Computed values

bare TiN (100) substrate, surface Ti atom (bonded to 5 N, and to As of the adsorbate; 0.1 Å below the adsorbate-free surface's top heavy atom) beside intact adsorbed AsH3, θ = 0.86 nm⁻²
functional: RPBE ΔSCF on r2SCAN+rVV10 geometries
remark: its lab check passed, but had no case like this
core-level Ti 2p3/2 binding-energy shift (relative to the substrate's own line): 0.01 eV

clean (001) face of TiSi2 in the C54 structure, surface Ti atom (bonded to 10 Si; 2.1 Å below the surface's top heavy atom; one of 4 alike)
functional: r2SCAN ΔSCF on r2SCAN+rVV10 geometries
remark: its lab check passed, but had no case like this; the thin slab distorts; the surface is metastable, as it has a lower form
core-level Ti 2p3/2 binding-energy shift (relative to the substrate's own line): 0.33 eV
initial-state part of the Ti 2p3/2 shift (relative to the substrate's own line): 0.42 eV
final-state (screening) part of the Ti 2p3/2 shift (relative to the substrate's own line): -0.09 eV